When trigonal Sn₄GeSe₁₀ (P-3m1, #164) is calculated with PBE+D3(BJ), the lattice parameter a is 3.793 angstrom, the c lattice constant is 29.83 angstrom, the ρ_calc is 5.973 g cm⁻³, the average nearest-neighbor distance is 2.698 angstrom, the minimum first-shell distance around Se is 2.629 angstrom and the distance from Se to its farthest first-shell neighbor is 2.717 angstrom.
We ran DFT-PBEsol on rhombohedral Mn₂OSe (R-3m, #166) (at 15 GPa) and found that its magnetization M is 1.85 Bohr magnetons per atom.
We ran GW (G₀W₀@PBE) on tetragonal lead(II) titanate (+1.6% uniaxial strain along [001], other dimensions held) and found that its computed direct gap Eg,dir is 4.514 eV.
When trigonal Al₅Ag₂Co (P-3m1, #164) (+0.8% uniaxial strain along [0001]) is calculated with MS2, the computed bandgap is 0.00 eV.
We ran DFT-PBEsol on B20 RuGe (P213) and found that its mean atomic volume is 14.1 A^3/atom.
We ran PBE+rVV10L on YSc2N3 (C2/m) (remark: doubtful: it includes the strain energy of another functional's geometry) and found that its E_f is -1.90 eV atom⁻¹.
When orthorhombic Cs₂Se₅ (P2₁2₁2₁, #19) is calculated with HSE06@PBE, the computed bandgap is 1.91 eV.
We ran DFT-PBE on orthorhombic TiZr₂HfO₈ (Amm2, #38) and found that its E_f is -3.23 eV atom⁻¹.